compound; system; theory; remark; activation barrier from the adsorbed reactant [eV]
IrCl(CO)3(a) → IrCl(CO)2(a) + CO(a) on Ir(111) precovered with 3.9 × 10¹⁴ C2H5/cm²; A = 1.03 nm²; RPBE//rev-vdW-DF2; "the layer rearranges into a higher form than its reference, and a lower one may exist; an adsorbed state may be short-lived; it may split as it lands; the reactant is unbound in this method, so this means little"; 0.45